DFT results

With LDA, we obtain for AsBi7S12 (Pm, No. 6) (remark: doubtful: it includes the strain energy of another functional's geometry) an energy relative to the composition-weighted average of As2S3 and Bi2S3 in their Pnma forms of 12.27 meV per atom.